Computed values

At the DFT-PBEsol level, Sr3ZnO4 in I-42m shows a lowest zone-center optical phonon frequency (negative if imaginary) of 107.9 cm-1, a relative permittivity εr (electronic contribution, averaged over directions) of 4.027, a directionally averaged long-wavelength refractive index of 2.007 and an optical anisotropy Δn (ne − no) of -0.100.
According to DFT-r2SCAN, Sc2C in P63/mmc has a density of states within about 0.2 eV of the Fermi energy of 0.636 states/eV per atom, a directionally averaged bare plasma frequency of 1.908 eV, a ħω_p,ab of 2.223 eV, an ωp ∥ c of 1.018 eV, a direction-averaged ρλ of 27.05 10⁻¹⁶ Ω m² and an in-plane ρ0 × λ (⊥ c) of 20.06 10⁻¹⁶ Ω m².